Computed values

We ran DD-RSH-CAM, with the vacuum from r2SCAN+rVV10 on the (0001) surface of h-BN in P63/mmc and found that its electron affinity by DD-RSH-CAM is 0.44 eV and its ionisation energy by DD-RSH-CAM at the most stable face is 7.24 eV. In the lab, BN (cubic, F-43m) shows an electron affinity of -0.3 eV.